We ran r²SCAN+rVV10 on amorphous La22.7Hf15.1O57.8N4.4 (remark: a learned potential made the glass) and found that its density is 7.421 g/cm³, its Young's modulus is 95.036 GPa, its mean coordination of the cations is 6.411, its mean bond length is 2.342 Å and its formation energy is -3.577 eV/atom. We ran r2SCAN on amorphous cobalt-iron-boron (73 at.% Co, 15 at.% Fe and 12 at.% B) (remark: a learned potential made the glass) and found that its density is 8.35 g/cm³. We ran r²SCAN+rVV10 on amorphous Si52Al48 oxynitride with 35% N (remark: a learned potential made the glass) and found that its density is 2.871 g/cm³, its Young's modulus is 154.327 GPa, its mean coordination of the cations is 4.170, its mean bond length is 1.760 Å and its formation energy is -2.327 eV/atom. We ran r²SCAN+rVV10 on amorphous germanium-silicon-selenium (39 at.% Ge, 17 at.% Si and 44 at.% Se) (remark: a learned potential made the glass) and found that its density is 4.27 g/cm³. When amorphous Al/Hf-doped La2O3 (13 cation % Al and 7 cation % Hf) is calculated with r²SCAN+rVV10 (remark: a learned potential made the glass), the density is 6.217 g/cm³, the Young's modulus is 89.904 GPa, the mean coordination of the cations is 6.206, the mean bond length is 2.380 Å and the formation energy is -3.646 eV/atom. When amorphous Ge54Si26Ti20 oxide is calculated with r²SCAN+rVV10 (remark: a learned potential made the glass), the density is 3.25 g/cm³. When amorphous Mg-Al-Hf-O (cation ratio Mg:Al:Hf = 39:37:24) is calculated with r²SCAN+rVV10 (remark: a learned potential made the glass), the density is 5.091 g/cm³, the Young's modulus is 142.178 GPa, the mean coordination of the cations is 5.127, the mean bond length is 1.978 Å and the formation energy is -3.262 eV/atom. When amorphous Ti67La33 oxide is calculated with r²SCAN+rVV10 (remark: a learned potential made the glass), the density is 4.956 g/cm³, the Young's modulus is 106.205 GPa, the mean coordination of the cations is 6.468, the mean bond length is 2.193 Å and the formation energy is -3.522 eV/atom. We ran r²SCAN+rVV10 on amorphous Al52Ca35Si13 oxide (remark: a learned potential made the glass) and found that its density is 2.89 g/cm³. When amorphous antimony-tellurium-selenium (6 at.% Sb, 14 at.% Te and 80 at.% Se) is calculated with r²SCAN+rVV10 (remark: a learned potential made the glass), the density is 4.624 g/cm³, the Young's modulus is 13.813 GPa, the mean coordination is 2.136, the mean bond length is 2.484 Å and the formation energy is 0.067 eV/atom. When amorphous Si86Ca8B6 oxynitride with 35% N is calculated with r²SCAN+rVV10 (remark: a learned potential made the glass), the density is 2.614 g/cm³, the Young's modulus is 115.759 GPa, the mean coordination of the cations is 4.095, the mean bond length is 1.753 Å and the formation energy is -2.222 eV/atom. We ran r²SCAN+rVV10 on amorphous Zr-Hf-Sc-O (cation ratio Zr:Hf:Sc = 47:40:13) (remark: a learned potential made the glass) and found that its density is 7.011 g/cm³, its Young's modulus is 140.669 GPa, its mean coordination of the cations is 6.475, its mean bond length is 2.122 Å and its formation energy is -3.709 eV/atom.